Within r2SCAN, Gd3RhAu2In3 in P-62m is found to have a nearest neighbours (Rh–In) of 2.76 Å, a nearest neighbours (Au–In) of 2.95 Å and a nearest neighbours (Gd–Au) of 3.07 Å.
Within r2SCAN, GaMg2PN4 in Pmn2_1 is found to have an electrons per atom (filled shells, Ga 4s) of 0.8, a band centre from the valence band top (filled shells, Ga 4s) of -7.73 eV, an electrons per atom (filled shells, Ga 4p) of 1.1, a band centre from the valence band top (filled shells, Ga 4p) of -4.14 eV, an electrons per atom (filled shells, P 3p) of 1.2 and a band centre from the valence band top (filled shells, P 3p) of -5.21 eV.
Ca3La4 intermetallic in I4/mmm was studied in r2SCAN, where its log moment slope with log volume equals 2.40 and its hydrostatic bulk modulus equals 20.2 GPa.
calcium yttrium hydride (CaY2H8) in Immm was studied in r2SCAN, where its volume equals 10 Å³/atom.
dysprosium cadmium indium chloride (DyCdInCl6) in P-31c was studied in r2SCAN+rVV10 shifted to the HSE06 gap, where its refractive index at long wavelengths equals 1.85, its electronic permittivity equals 3.42, its refractive index at 589 nm equals 1.90, its birefringence at long wavelengths equals 0.004, its birefringence at 589 nm equals 0.003 and its Abbe number equals 22.
Bi2TeSe2 in Immm was studied in r2SCAN+rVV10, where its elastic constant (C44) equals 5.4 GPa, its elastic constant (C55) equals 27.4 GPa and its elastic constant (C66) equals 16.9 GPa.
Within r2SCAN, Ag5As in Amm2 is found to have an interband ε2 (0.5 eV) of 44, an interband ε2 (0.75 eV) of 40, an interband ε2 (1 eV) of 54, an interband ε2 (1.25 eV) of 41, an interband ε2 (1.5 eV) of 27 and an interband ε2 (2 eV) of 19.
Within r2SCAN+rVV10, La6As2P3S in C2/m is found to have a resistivity times mean free path along worst axis of 49.4 ×10⁻¹⁶ Ω m².